Formula & Symmetry & Case & Method & Remark & Result \\
\hline
Si–O bond scission in Si(CH$_3$)F$_2$-OSiH$_3$, a molecular model of low-k organosilicate glass, via acidic hydrolysis with H$_3$O⁺ in water & - & 3 further explicit waters, etchant at 1 mol/L, a second alternative to the lowest path found, associative path & r²SCAN-D4/SMD//B3LYP-D4 & this method missed its lab check; probably too high, as the hydronium must stay beside the bond & Gibbs energy barrier at 25 °C (largest rise from the reactants or any minimum reached first) 90.0 kJ/mol \\
gaseous TiH(vinyl)3 & - & name: hydridotrivinyltitanium & r²SCAN-D4//ωB97X-D3(BJ) & not checked against measurements & vertical ionization energy 8.77 eV; adiabatic ionization energy (the cation is rearranged) 5.68 eV; adiabatic electron affinity (the anion is rearranged) 0.89 eV; anion vertical detachment energy (the anion is rearranged) 1.47 eV \\
bcc tungsten & - & gold–vacancy pair moving on the tungsten sublattice, path: the lowest for long-range travel & DFT-r2SCAN & - & migration barrier 2.01 eV \\
near-interfacial O vacancy in the HfO$_2$/GaAs(001) heterostructure (Ga-terminated substrate) & - & 0.4 Å into the amorphous HfO2 from interface 2, the lower cation-terminated (001) face of GaAs against HfO2, at a site bonded to 2 Ga + 1 Hf, Fermi level at the VBM of GaAs, against O2 molecules & HISS & one site in one model; not checked against measurements & formation energy (charge +1) 4.35 eV; formation energy (charge 0) 4.33 eV; formation energy (charge -1) 6.41 eV; formation energy (charge -2) 8.33 eV \\
Al$_7$BN$_8$ & Cm, No. 8 & Pt$_{Al}$, an ordered alloy, on the 4b site with 4 N neighbours at a mean 1.90 Å & DFT-HSE06 & spin-orbit coupling matters here, and is left out; less sure for a partly filled d or f shell; the host's gap may be too narrow & transition level above valence band (+3/+1) 0.68 eV; transition level below conduction band (+3/+1) 4.37 eV; transition level above valence band (+1/0) 2.03 eV; transition level below conduction band (+1/0) 3.02 eV; transition level above valence band (0/-1) 2.58 eV; transition level below conduction band (0/-1) 2.46 eV \\
gaseous HfCp(OMe)2 & - & name: (cyclopentadienyl)dimethoxohafnium & binary-encounter-Bethe (BEB) theory on G0W0 levels//ωB97X-D3(BJ) & not checked against measurements & peak total electron-impact ionization cross section 27.4 Å²; electron energy at the peak of the ionization cross section 73 eV \\
Rh(PF$_3$) adsorbed on (110)-oriented, Al/Rh-terminated RhAl after prior adsorption of 7.9 P atoms per nm² & - & 1.01 nm² cell & rev-vdW-DF2 & this method missed its lab check on clean surfaces; the surface itself rearranges; the layer rearranges into a lower form than its reference; the search may have missed a lower arrangement of the layer & formation energy (against Rh(s), HF(g), PH3(g) and H2(g)) -2.60 eV; change in adsorption energy from the clean surface (positive if weaker) -0.44 eV \\
amorphous MgSiO3 & - & reaction Si-O + HCl → Si-Cl + H-O of one molecule with one Si-O bond, at one 1.63 Å bond picked for a low transition state, with the attacked Si bonded to 4 O, and the leaving O to 1 Si and 2 Mg at angles of 113° and 127° to the bond, in the product & r²SCAN+rVV10 & a learned potential made the glass; other bonds change too; the molecule falls apart with no barrier; the attacked bond doesn't fully break & distance from the attacked Si to the leaving O 1.74 Å; distance from the attacked Si to the molecule's Cl 2.66 Å; distance from the molecule's Cl to the transferred H 2.31 Å; distance from the leaving O to the transferred H 0.98 Å \\
a shorted capacitor of polar (Pca21) HfO2 (001) between Mo(110) electrodes & - & 8 cation planes thick, bcc Mo strained to fit the film, abrupt single-domain model, polarization counted from cubic fluorite, with 1/2 N added for each outermost cation at its top interface & r²SCAN+rVV10 & not checked against measurements; such voltages were far off in lab checks, mostly with the wrong sign & built-in voltage (top electron barrier minus bottom, at zero displacement field) -0.23 V \\
SiBr$_3$Cl adsorbed on the Si-terminated HfSi(210) surface (b < c < a) & - & - & detailed balance with unit sticking on r²SCAN+rVV10//rev-vdW-DF2 & the same calculation in rev-vdW-DF2 missed its lab check on binding energies & log10 of the desorption rate constant in s⁻¹ (200 °C) 8.2; log10 of the desorption rate constant in s⁻¹ (300 °C) 9.7; log10 of the desorption rate constant in s⁻¹ (400 °C) 10.6 \\
4H-SiC & P63mc & Si on C's site next to interstitial O, on the hexagonal site of C, net spin 1 μB at charge -1 and 0 μB at charge -2 & r²SCAN + one-dimensional multiphonon theory with HSE06 coupling & one charge is never the lowest (negative U); other routes probably dominate; such values missed their lab check badly, and real capture can be far faster & direct multiphonon capture cross-section at 300 K (hole capture at charge -2) 1.3e-22 cm² \\
monoclinic HfO2 & P21/c & Co on Hf's site, charge -2, 3 unpaired electrons, no free-carrier scattering, 1e20 defects/cm³, averaged over directions & HSE06 (partly with r²SCAN force constants) + T-matrix and Boltzmann transport & the same calculation in r2SCAN missed its lab check on dopants that give free carriers; the defect's scattering is probably a little low; leaves out scattering by the defect's spin or reorientation; the host's anharmonic force constants fit less well than usual & reduction of the lattice thermal conductivity at 300 K 14 %; added thermal resistivity at 300 K 12 m K/kW \\
wurtzite gallium nitride & P6$_3$mc, No. 186 & F$_{i}$–P$_{N}$ center, net spin 0 μB at charge +3 and 1 μB at charge +2, in a metastable form at charge +3 & DFT-HSE06 & it has rearranged away from the named sites; one charge is never the lowest (negative U); such values missed their lab check & relaxation energy (charge +3, from the geometry of charge +2) 0.55 eV; Huang Rhys factor (charge +3, from the geometry of charge +2) 21; effective phonon energy (charge +3, along the +3/+2 configuration coordinate) 21 meV; relaxation energy (charge +2, from the geometry of charge +3) 0.71 eV; Huang Rhys factor (charge +2, from the geometry of charge +3) 24; effective phonon energy (charge +2, along the +3/+2 configuration coordinate) 25 meV \\
Sb incorporated in place of trivalent Si (bonded to three Si) near the interface of the Si$_2$N$_2$O/Si(001) stack & - & 1.0 Å into the Si from interface 2 & DFT-HSE06 & one site in one model; shallow levels aren't counted & stable charge across the gap of Si 0.00 e \\
alpha-SnO & P4/nmm & In on Sn's site next to a vacancy of O, charge -1, atom: In with 3 O at 2.35 to 2.38 Å, part of the defect & r²SCAN ΔSCF & such values missed their lab check, which had only other elements & core-level In 3d binding-energy shift (relative to In on Sn's site at charge -1) -0.04 eV; initial-state part of the In 3d shift (relative to In on Sn's site at charge -1) 0.13 eV; final-state (screening) part of the In 3d shift (relative to In on Sn's site at charge -1) -0.17 eV \\
gaseous CoCp(NCMe) & - & name: (acetonitrile)(cyclopentadienyl)cobalt & ωB97M-V//ωB97X-D3(BJ) & not checked against measurements; a ground state's spin is unsure; spin-contaminated & vertical electron affinity 0.11 eV \\
the aqueous cleavage of the Zr-N bond of Zr(OH)3-NHZr(OH)3 (a cluster model of the oxidised surface of a nitride of Zr) by OH⁻ & - & 3 further explicit waters, etchant at 1 mol/L, hydrolysis & ωB97M-V/SMD//B3LYP-D4 & this method missed its lab check; the change with temperature is unreliable; the metal has fewer neighbors than in many solids, so may react far more easily than its film; the metal may hold too few waters; ωB97M-V's barriers on metals are below measured ones; forms with a further bridge, which can be much lower, were left out & Gibbs energy barrier at 80 °C (largest rise from the reactants or any minimum reached first) 59.4 kJ/mol; log10 of the Eyring rate per bond in s⁻¹ (80 °C, 1 mol/L of etchant) 4.1 \\
the reaction HF* → F* + H* on Al-terminated Al3Ti(110) precovered with 15.0 F per nm² & - & 1.4 nm² cell & harmonic transition-state theory on RPBE//rev-vdW-DF2 & the surface itself rearranges; the layer rearranges into a higher form than its reference, and a lower one may exist; an adsorbed state may be short-lived; the layer has a lower arrangement that the search missed; the barrier may be too high, as the path starts above the reactants' lowest state; counts from the reactant's rearranged layer; the top may be too high, as its layer is in a higher form than the reactant's; may include a further rebuilding of the surface; a lower path, on which other bonds change too, may exist; the saddle is mainly another motion than the bond's breaking & log10 of the backward rate constant in s⁻¹ (300 °C, per site at unit coverages) -14.7 \\
splitting of RhH(CO)$_4$* into RhH(CO)$_3$* and CO* on the (111) face of rhodium with preadsorbed oxygen at 7.9 × 10¹⁴ cm⁻² & - & 1.01 nm² cell & rev-vdW-DF2 & this method missed its lab check on clean surfaces' barriers; the layer rearranges into a higher form than its reference, and a lower one may exist; the search may have missed a lower arrangement of the layer; no saddle, and the path may rise further & energy of the proposed path's top relative to the gas-phase reactant -1.49 eV \\
Ag & Fm-3m & Mn on Ag's site next to a vacancy of Ag, in the lowest form on its migration path & DFT-PBEsol & a rival form or path lies close; this method missed its lab check & lowest principal value of the elastic dipole (positive if it expands the crystal) -5.4 eV; middle principal value of the elastic dipole (positive if it expands the crystal) -5.3 eV; highest principal value of the elastic dipole (positive if it expands the crystal) -5.3 eV \\
aqueous conversion of [Sc(C4H5O6)(H2O)6]²⁺ (dodecahedral, singlet, ligand bound by 1 alcohol OH and 1 carboxyl O, protonated at alcohol O, carboxyl O and coordinated alcohol O) to [Sc(C4H5O6)(H2O)5]²⁺ (square antiprismatic, singlet, ligand bound by 1 alcohol OH and 2 carboxyl O, protonated at alcohol O, carboxyl O and coordinated alcohol O) & - & balanced by liquid water; ligand, in any protonation state: L-tartrate & r²SCAN-D4/SMD//B3LYP-D4 with no outer waters & not checked against measurements & standard Gibbs energy change at 25 °C 1.2 kJ/mol \\
amorphous Ta2O5 with 4.7 OH per nm² & - & Al atom (in C2H6AlO; bonded to O and C, and to 2 O of the surface) of the adsorbed product of the step O-AlEt2* + H2O → O-AlEt(OH)* + C2H6 (earlier: AlEt3 monomer binds at O-H and loses Et as C2H6), coverage 0.79 per nm² & HSE06 ΔSCF on r²SCAN+rVV10 geometries & its lab check passed, but had no case like this; one small patch, and a learned potential made the glass; the surface is metastable, as it has a lower form; its calibration, in a metal, may not carry over; the product may have lower forms & core-level Al 2p3/2 binding energy (from the vacuum level of the adsorbate-free surface, calibrated to one measured line) 77.37 eV \\
SiH(GeH$_3$)$_2$-H + H$_2$O$_2$ reaction (aqueous Si-H oxidation, cluster model of SiGe) & - & 3 further explicit waters, etchant at 1 mol/L, an alternative to the lowest path found, one-step oxidation & ωB97M-V/SMD//B3LYP-D4 & this method missed its lab check & Gibbs energy barrier at 25 °C (largest rise from the reactants or any minimum reached first) 147.4 kJ/mol \\
Si interstitial defect near the interface between SiO$_2$ and the underlying Si$_3$N$_4$ & - & 2.3 Å into the amorphous Si3N4 from interface 1, bonded to 2 N at charge +2, bonded to 1 N + 3 Si at charge -2, Fermi level at the VBM of amorphous Si3N4, against Si & HISS & one site in one model; its rebonding leaves an atom further out short of a bond; not checked against measurements & formation energy (charge +1) -0.33 eV \\